Simulation summary

Crystal & Space group & System & Method & Remark & Result & observed \\
\hline
HfTiSnO$_{6}$ & P312 & - & HSE06+BSE & - & binding energy of the lowest direct exciton 0.612 eV; refractive index at 589 nm with excitons 2.300 & - \\
YClBr$_{2}$ & C2/m & - & HSE06+BSE & - & binding energy of the lowest direct exciton 1.220 eV; energy of the lowest bright exciton 4.234 eV; refractive index at 589 nm with excitons 1.963 & - \\
B-type scandium oxide & C2/m & - & G0W0+BSE & - & binding energy of the lowest direct exciton 0.670 eV; energy of the lowest bright exciton 5.268 eV; refractive index at 589 nm with excitons 2.169 & Sc2O3 (Ia-3): refractive index = 1.88 (at 550 nm) \\
indium phosphate & F$\bar{4}$3m & - & HSE06+BSE & - & binding energy of the lowest direct exciton 1.680 eV; refractive index at 589 nm with excitons 1.527 & InPO4 (orthorhombic, Cmcm): refractive index = 1.618 (middle principal value) \\
Cs$_{2}$SrPbCl$_{6}$ & Fm$\bar{3}$m & - & HSE06+BSE & - & binding energy of the lowest direct exciton 0.819 eV; energy of the lowest bright exciton 4.489 eV; refractive index at 589 nm with excitons 1.884 & - \\
ideal β-cristobalite germanium dioxide & - & - & G0W0+BSE & - & binding energy of the lowest direct exciton 1.103 eV; refractive index at 589 nm with excitons 1.518 & GeO2 (quartz, P3121): refractive index = 1.735 \\
disodium cyanamide & C2/m & - & HSE06+BSE & - & binding energy of the lowest direct exciton 1.289 eV; refractive index at 589 nm with excitons 1.826 & - \\
SrPbTi$_{2}$O$_{6}$ & Pmm2 & lattice parameters set to CaPbTi$_{2}$O$_{6}$ values & HSE06+BSE & - & binding energy of the lowest direct exciton 0.456 eV; refractive index at 589 nm with excitons 2.339 & Pb0.5Sr0.5TiO3 (alloy): refractive index = 2.27 (film, at 532 nm) \\
RbB2NbO6 & R-3 & on the lattice of KB2NbO6 & G0W0+BSE & - & binding energy of the lowest direct exciton 1.221 eV; refractive index at 589 nm with excitons 1.880 & unstrained RbB2NbO6 (phase not stated): refractive index = 1.757 (at 589 nm, least principal value) \\
ordered Ba$_{0.5}$Sr$_{0.5}$HfO$_{3}$ & Imm2, #44 & - & HSE06+BSE & - & binding energy of the lowest direct exciton 0.505 eV; refractive index at 589 nm with excitons 2.155 & - \\
lithium magnesium borate & P$\bar{1}$ & lattice parameters set to LiCdBO$_{3}$ values & HSE06+BSE & - & binding energy of the lowest direct exciton 1.025 eV; refractive index at 589 nm with excitons 1.693 & - \\
SnHfF$_{6}$ & Fm$\bar{3}$m & - & HSE06+BSE & - & binding energy of the lowest direct exciton 0.843 eV; energy of the lowest bright exciton 4.997 eV; refractive index at 589 nm with excitons 1.628 & - \\
NaPN$_{2}$ & I$\bar{4}$2d & lattice parameters set to CuPN$_{2}$ values & HSE06+BSE & - & binding energy of the lowest direct exciton 0.521 eV; energy of the lowest bright exciton 5.429 eV; refractive index at 589 nm with excitons 1.982 & - \\
KCa2InCl6 & R3 & - & HSE06+BSE & - & binding energy of the lowest direct exciton 0.770 eV; energy of the lowest bright exciton 3.915 eV; refractive index at 589 nm with excitons 1.974 & - \\
YGaAl3N5 & Imm2 & on the lattice of InGaAl3N5 & HSE06+BSE & - & binding energy of the lowest direct exciton 0.351 eV; refractive index at 589 nm with excitons 2.334 & - \\
CdSnCl$_{6}$ & R$\bar{3}$ & - & HSE06+BSE & - & binding energy of the lowest direct exciton 0.699 eV; energy of the lowest bright exciton 2.720 eV; refractive index at 589 nm with excitons 2.161 & - \\
SrCaBr$_{4}$ & Cmmm & lattice parameters set to SrCaCl$_{4}$ values & G0W0+BSE & - & binding energy of the lowest direct exciton 0.735 eV; refractive index at 589 nm with excitons 1.842 & - \\
MgCaO$_{2}$ & Pmmn & lattice parameters set to MgCdO$_{2}$ values & HSE06+BSE & - & binding energy of the lowest direct exciton 0.674 eV; refractive index at 589 nm with excitons 1.886 & - \\
TiSnO4 & I-4m2 & - & HSE06+BSE & - & binding energy of the lowest direct exciton 0.784 eV; energy of the lowest bright exciton 3.580 eV; refractive index at 589 nm with excitons 2.308 & - \\
Cs$_{2}$RbGaF$_{6}$ & C2/m & - & HSE06+BSE & - & binding energy of the lowest direct exciton 1.715 eV; energy of the lowest bright exciton 7.333 eV; refractive index at 589 nm with excitons 1.561 & - \\
LaAgF$_{4}$ & P4/mmm & - & HSE06+BSE & doubtful & binding energy of the lowest direct exciton 2.104 eV & - \\
Li$_{7}$TaO$_{6}$ & R3 & uniaxially strained by -2.4% along [0001] & G0W0+BSE & - & binding energy of the lowest direct exciton 1.870 eV; energy of the lowest bright exciton 5.273 eV; refractive index at 589 nm with excitons 1.903 & - \\
Ca$_{2}$LaTaO$_{6}$ & R$\bar{3}$ & - & HSE06+BSE & doubtful & binding energy of the lowest direct exciton 0.872 eV; energy of the lowest bright exciton 4.931 eV; refractive index at 589 nm with excitons 2.123 & - \\
CsNa2TaS4 & I-42m & - & HSE06+BSE & - & binding energy of the lowest direct exciton 1.304 eV; energy of the lowest bright exciton 2.594 eV & - \\